With r2SCAN+D3(BJ), we obtain for Cl4SSe3Y4 (Fmm2) (applied [100]–[001] shear of +1.5%) an average nearest-neighbor distance of 2.704 Å, a shortest center-to-vertex distance in the Y coordination polyhedron of 2.653 Å and a longest Y bond length in the first coordination shell of 2.867 Å. With HSE06, we obtain for Ti4AlC2S (P-6m2) an elastic stiffness c33 of 334.3 GPa, an elastic stiffness c44 of 144.8 GPa, a Poisson's ratio (Hill) of 0.173, a polycrystalline P-wave velocity of 9.047 km/s, a polycrystalline shear wave velocity of 5.691 km/s and a Debye temperature from elastic constants of 793.6 K. With HSE06, we obtain for AlBN2 (Pmc21) (-1% biaxial strain parallel to (001)) a calculated band gap of 5.61 eV. Calculations on LiAgGa2S4 (I-4) with AM05 yield a hole effective mass (harmonic mean over directions) of 0.673 mₑ. With LDA, we obtain for NiAs-type PtSn (P63/mmc) (-0.8% biaxial strain in the (11-20) plane) a density of states N(E) averaged over approximately E_F ± 0.2 eV of 0.372 states/eV per atom and an avg. Fermi velocity v_F of 9.653 10⁵ m/s. With r2SCAN+D3(BJ), we obtain for Ag2GeMgS4 (P-42m) an average volume per atom of 21.9 Å³ per atom. Calculations on In3AlN3P (P3m1) with PBEsol yield a density of states N(E) averaged over approximately E_F ± 0.2 eV of 0.114 states/eV per atom. Calculations on Pb3SnSe3Te (R3m) (-1% biaxial strain in the (0001) plane) with PET-OMat-S (machine-learned potential) yield an energy relative to the unstrained structure of 1.008 meV atom⁻¹ and a half-trace of the in-plane stress tensor (compression negative) of -0.529 GPa. With r2SCAN, we obtain for BiBr2I4K2Tl (P1) a softest optical mode frequency at q = 0 (negative if unstable) of 26.37 cm-1, an orientationally averaged electronic relative permittivity ε_r,∞ of 4.130 and a polarization-averaged long-wavelength refractive index of 2.032. With HSE06, we obtain for Cu2ScY (P4/mmm) an elastic stiffness c13 of 55.86 GPa, an elastic stiffness c33 of 129.1 GPa, an elastic stiffness c44 of 35.63 GPa, a Poisson's ratio (Hill) of 0.296, a polycrystalline P-wave velocity of 4.707 km/s and a polycrystalline shear wave velocity of 2.531 km/s. Calculations on BaSSe2 (P-421m) ([100] axis strained uniaxially by -3%) with HSE06 (remark: without LO-TO splitting) yield a top zone-centre optical mode of 395 cm-1. With PBEsol, we obtain for Gd2InLa (P4/mmm) (remark: not the ground state) a softest optical mode frequency at q = 0 (negative if unstable) of 70.49 cm-1. Calculations on Al2Co3Fe (P4/mmm) with HSE06 yield an average volume per atom of 11.6 Å³ per atom. Calculations on Br4C6O6Ru2 (C2/m) with HSE06+D3(BJ) yield a calculated minimum vertical band gap of 3.582 eV. With HSE06+D3(BJ), we obtain for NSYZn (R-3m) an average volume per atom of 16.7 Å³ per atom. Calculations on NbSeTi (P4/nmm) with vdW-DF3-opt2 yield a density of states N(E) averaged over approximately E_F ± 0.4 eV of 0.681 states/eV per atom.